Relaxed structures from a DFT study of Mg substituting for Cu at the Σ5 (310)[001] symmetric tilt grain boundary in θ-CuAl2

They can include metastable forms and reference structures, such as a clean host or a free molecule. Learned potentials proposed many of the starting structures, and made any amorphous part.

A bicrystal and its third vector (Al112Cu55Mg), relaxed in r2SCAN:
168
Lattice="9.5995 0 0 -2.3999 9.4891 0.0002 -0.0001 0.0006 26.7816" pbc="T T T"
Cu 1.183 1.057 0.001
Cu 3.588 1.056 0.001
Cu 5.982 1.057 0.001
Cu 8.387 1.056 0.001
Al -0.013 3.391 0.001
Al 4.785 3.391 0.001
Al 2.382 5.224 0.001
Al 7.181 5.231 0.001
Al -0.016 6.388 0.002
Al 4.781 6.386 0.002
Al 2.381 8.304 0.001
Al 7.181 8.304 0.001
Al -0.015 8.801 1.518
Al 4.785 8.801 1.518
Al 2.385 2.549 1.645
Al 7.187 2.549 1.65
Cu -1.188 4.743 1.985
Cu 1.159 4.74 1.991
Cu 3.612 4.74 1.986
Cu 5.96 4.738 1.989
Al -0.017 0.723 2.247
Al 4.785 0.725 2.248
Al 2.385 6.944 2.269
Al 7.185 6.944 2.27
Al -0.017 3.112 3.514
Al 4.786 3.114 3.519
Al -0.013 6.296 3.624
Al 4.787 6.294 3.62
Cu -1.211 8.555 3.791
Cu 1.181 8.557 3.791
Cu 3.59 8.554 3.79
Cu 5.981 8.556 3.794
Al 2.389 1.298 4.08
Al 7.187 1.298 4.08
Al 2.384 4.497 4.217
Al 7.185 4.497 4.219
Al 2.375 6.93 5.382
Al 7.189 6.93 5.385
Al -0.012 0.589 5.468
Al 4.785 0.59 5.465
Cu 1.19 2.827 5.73
Cu 3.584 2.825 5.736
Cu 5.987 2.827 5.736
Cu 8.385 2.827 5.731
Al -0.017 5.072 6.003
Al 4.783 5.066 6.001
Al 4.784 8.283 6.05
Al -0.017 8.283 6.057
Al 2.395 1.187 7.294
Al 7.18 1.194 7.287
Al 2.382 4.4 7.349
Al 7.182 4.401 7.352
Cu -1.216 6.644 7.633
Cu 1.176 6.644 7.629
Cu 3.576 6.641 7.604
Cu 5.985 6.638 7.61
Al 2.363 8.896 7.868
Al 7.214 8.891 7.871
Al -0.005 2.549 7.955
Al 4.79 2.545 7.974
Al 4.767 4.972 9.141
Al 4.796 8.273 9.094
Al -0.038 4.959 9.153
Al -0.012 8.184 9.274
Cu 8.384 0.94 9.54
Cu 1.211 0.943 9.553
Cu 3.59 0.927 9.574
Cu 5.978 0.928 9.57
Al 2.39 3.183 9.743
Al 7.165 3.177 9.741
Al 2.323 6.308 9.83
Al 7.17 6.36 9.858
Al 7.245 8.809 11.042
Al -0.015 2.493 11.06
Al 2.334 8.74 11.111
Al 4.788 2.511 11.179
Al 4.511 6.958 11.35
Cu 1.179 4.697 11.425
Cu 3.533 4.665 11.409
Cu 5.99 4.738 11.376
Cu 8.364 4.679 11.38
Al -0.052 6.921 11.675
Al 7.147 0.678 11.824
Al 2.386 0.691 11.876
Al -0.057 1.139 13.392
Al 4.779 1.074 13.392
Al 6.839 3.102 13.398
Al 2.642 3.166 13.39
Al -0.047 3.896 13.392
Al 4.808 5.197 13.392
Al 7.487 5.843 13.39
Al 2.196 6.048 13.393
Mg 5.948 8.081 13.392
Cu 3.541 8.327 13.392
Cu -1.239 8.398 13.391
Cu 1.147 8.372 13.392
Al 2.385 0.692 14.908
Al 7.146 0.675 14.961
Al -0.054 6.921 15.109
Cu 1.176 4.698 15.36
Cu 3.531 4.666 15.375
Cu 5.988 4.739 15.409
Cu 8.361 4.679 15.402
Al 4.509 6.959 15.434
Al 4.786 2.512 15.606
Al -0.016 2.493 15.724
Al 2.333 8.74 15.673
Al 7.244 8.809 15.741
Al 7.169 6.361 16.925
Al 2.388 3.184 17.041
Al 7.164 3.178 17.042
Al 2.322 6.308 16.954
Cu 1.21 0.943 17.231
Cu 3.588 0.928 17.211
Cu 5.976 0.928 17.215
Cu 8.383 0.94 17.244
Al -0.014 8.184 17.51
Al -0.04 4.96 17.63
Al 4.765 4.972 17.643
Al 4.795 8.273 17.69
Al -0.006 2.55 18.829
Al 4.788 2.546 18.81
Al 2.362 8.897 18.917
Al 7.213 8.892 18.913
Cu -1.217 6.645 19.151
Cu 1.175 6.644 19.155
Cu 3.574 6.642 19.18
Cu 5.984 6.638 19.174
Al 2.381 4.401 19.434
Al 7.181 4.401 19.431
Al 2.393 1.188 19.49
Al 7.179 1.195 19.497
Al -0.018 8.284 20.727
Al 4.783 8.283 20.734
Al -0.018 5.073 20.781
Al 4.782 5.067 20.783
Cu 3.583 2.825 21.048
Cu 5.986 2.828 21.047
Cu 1.189 2.828 21.054
Cu 8.384 2.827 21.053
Al -0.013 0.59 21.316
Al 4.784 0.59 21.319
Al 2.375 6.931 21.402
Al 7.188 6.931 21.398
Al 2.383 4.498 22.567
Al 7.184 4.498 22.565
Al 2.388 1.299 22.704
Al 7.186 1.299 22.704
Cu -1.211 8.556 22.993
Cu 1.181 8.558 22.993
Cu 3.59 8.555 22.994
Cu 5.98 8.557 22.99
Al -0.014 6.297 23.16
Al 4.786 6.295 23.164
Al -0.017 3.113 23.27
Al 4.785 3.115 23.265
Al -0.017 0.724 24.537
Al 4.784 0.726 24.536
Al 2.384 6.945 24.515
Al 7.184 6.945 24.514
Cu -1.189 4.745 24.799
Cu 1.159 4.741 24.793
Cu 3.611 4.741 24.798
Cu 5.96 4.739 24.795
Al 7.186 2.55 25.134
Al 2.385 2.55 25.138
Al -0.015 8.803 25.266
Al 4.784 8.802 25.266
